First-principles data

HSE06 gives substitutional indium on the mercury site (site 1 of 3) in Hg5Cd2Te7 [I-4m2, no. 119] (1 in 10) a calculated energy of the lowest unoccupied state relative to the highest occupied state of 0.000 eV.